DFT results

Compound  Space group  System  Theory  Remark  Result  experiment
Pb$_2$Se$_3$TeZn$_2$  Pm  -  r2SCAN  -  lowest Γ-point phonon frequency excluding acoustic modes (imaginary reported as negative) 32.75 cm^-1  -
As$_2$SeTe$_2$  R$\bar{3}$m  -  rev-vdW-DF2  -  Voigt–Reuss–Hill shear modulus 24.54 GPa; modulus of elasticity (Hill average) 60.65 GPa; elastic modulus C$_{11}$ 99.44 GPa; elastic modulus C$_{12}$ 22.33 GPa; elastic modulus C$_{13}$ 23.15 GPa  -
cubic cesium calcium bromide  -  under uniaxial strain of -0.5% in the [001] direction  AM05  -  theoretical electronic band gap 4.49 eV  -
AgAlCuS$_4$Sc  I$\bar{4}$  -  SOGGA11  doubtful: it includes the strain energy of another functional's geometry  alloy formation enthalpy from the I$\bar{4}$2m parent compounds AgCuAl$_2$S$_4$ and AgCuSc$_2$S$_4$ -11.06 meV atom⁻¹  -
AcCsO$_2$  P6$_3$/mmc  -  MVS  -  average electron effective mass 0.56 m₀  -
chalcopyrite BeGeN$_2$  -  +0.8% (100) biaxial strain  PBEsol  -  volume per atom 9.4 Å³ per atom  -
TaNb5  Cmmm  on the lattice of TaMo5  PET-OMat-S (machine-learned potential)  without LO-TO splitting  top zone-centre optical mode 250 cm^-1  -
Hf$_2$MnV$_3$  R$\bar{3}$m  -  SCAN  -  volume per atom 15.3 Å³ per atom  -
AsClSr$_2$  R$\bar{3}$m  -  BEEF-vdW  -  average electron effective mass 0.29 m₀  -
SnGe2C2  Imm2  -  PBEsol  -  lowest Γ-point phonon frequency excluding acoustic modes (imaginary reported as negative) -669.7 cm^-1  -
Cu$_2$S$_2$Se$_2$SnZn  Cmm2  -  LAK  doubtful: it includes the strain energy of another functional's geometry  E$_f$ -0.58 eV per atom  -
vanadium diarsenide (VAs$_2$)  C2/m  -  HSE06  -  theoretical electronic band gap 0.00 eV  -
cubic dititanium carbide  -  -  HSE06  doubtful: it includes the strain energy of another functional's geometry  E$_f$ -0.80 eV per atom  -
H$_2$SeSr$_2$  I4/mmm  +2.25% shear deformation between [110] and [001]  PBE0  -  theoretical smallest valence-to-conduction band gap at the same k-point 3.963 eV  -
Br$_2$CdCl$_2$K$_2$  I4/mmm  using the Rb$_2$CdCl$_2$Br$_2$ cell parameters  r2SCAN  without LO-TO splitting  top zone-centre optical mode 241 cm^-1  -
Ga2In2Te5Se  Cm  -  r²SCAN+D3(BJ)  -  D$_{calc}$ 5.818 g cm⁻³; nearest-neighbor distance averaged over all atoms 2.614 Å; cell length a 21.68 Å; lattice parameter b 4.188 Å; c-axis lattice parameter 6.828 Å; angle β between the conventional lattice vectors a and c 90.91 deg  -
Au$_4$Mg$_3$Zr  Im$\bar{3}$m  -  HSE06  -  density of states N(E) averaged over approximately E$_F$ ± 0.2 eV 0.499 states/eV per atom  -
As$_2$GeO$_8$Sr  C2/m  -  r2SCAN  without LO-TO splitting  top zone-centre optical mode 939 cm^-1  -
GeInO$_3$  P$\bar{3}$1m  -  LDA  -  direction-averaged optical dielectric constant 4.223; mean long-wavelength refractive index 2.055  -
cubic boron nitride  -  under uniaxial strain of -1% in the [111] direction  r2SCAN  -  lowest Γ-point phonon frequency excluding acoustic modes (imaginary reported as negative) 1041 cm^-1; average lattice thermal conductivity at room temperature 862.9 W/mK; κ$_{lat}$ ⊥ c at room temperature 847.7 W/mK; κ$_L$ along the c axis at room temperature 893.2 W/mK; lattice thermal conductivity (κ$_{xx}$ + κ$_{yy}$ + κ$_{zz}$)/3 at room temperature with one isotope per element 1906 W/mK  unstrained BN (cubic, F-43m): thermal conductivity 760 W/(m K) (300 K), thermal conductivity 6 W/(cm K), or 600 W/(m K) (polycrystal); unstrained BN (zincblende, F-43m): thermal conductivity 7.6 W/(cm K) (298 K)
BeMgSe$_6$Zn$_4$  P3m1  -  LAK  -  orientationally averaged effective hole mass (harmonic average) 0.451 m₀  -
Mg$_4$N$_6$NbTa  C2  -  PBEsol  -  low-frequency dielectric constant 74.8  -
FePb$_2$  P4$_2$/mnm  -  r2SCAN  not the ground state  volume per atom 26.6 Å³ per atom  -
AuPdSi$_2$Sr  I$\bar{4}$m2  -  TM  -  density of states N(E) averaged over approximately E$_F$ ± 0.2 eV 0.448 states/eV per atom  -
FeMo$_8$W  P$\bar{1}$  -  PBEsol  not the ground state  polycrystalline P-wave velocity 6.213 km/s; isotropic aggregate V$_S$ 3.275 km/s; Debye temperature from elastic wave velocities 441.9 K  -
Ru$_2$Sc$_3$Si  P4/mmm  -  PBEsol  -  density of states N(E) averaged over approximately E$_F$ ± 0.2 eV 0.368 states/eV per atom; Voigt–Reuss–Hill shear modulus 66.48 GPa; modulus of elasticity (Hill average) 171.9 GPa; elastic modulus C$_{11}$ 221.1 GPa; elastic modulus C$_{12}$ 105.5 GPa; elastic modulus C$_{13}$ 93.64 GPa  -
AlGaHgSeTe$_3$  P1  -  SevenNet-l3i5+D3(BJ) (machine-learned potential)  -  Voigt–Reuss–Hill shear modulus 15.63 GPa; modulus of elasticity (Hill average) 40.30 GPa; max. Γ phonon freq. (computed cell) 335.6 cm^-1; ν$_{VRH}$ 0.289; polycrystalline P-wave velocity 2.972 km/s; isotropic aggregate V$_S$ 1.619 km/s  -
AlCuNbNi  P$\bar{6}$m2  -  PBEsol  -  elastic modulus C$_{33}$ 341.2 GPa; elastic modulus C$_{44}$ 83.13 GPa; ν$_{VRH}$ 0.289; polycrystalline P-wave velocity 6.380 km/s; isotropic aggregate V$_S$ 3.478 km/s; Debye temperature from elastic wave velocities 483.5 K  -
MoSSe$_3$W  P3m1  -  PBEsol+SOC  -  theoretical electronic band gap 0.70 eV  -
Au$_2$SrZn$_2$Zr  P$\bar{3}$m1  -  GAM  -  density of states N(E) averaged over approximately E$_F$ ± 0.2 eV 0.645 states/eV per atom  -
RbBaAs  P63/mmc  -  optPBE-vdW  -  volume per atom 35.4 Å³ per atom  -
Lu$_3$Ni$_4$Sb$_4$Y  P$\bar{4}$3m  -  PBEsol  -  E$_f$ -0.91 eV per atom  -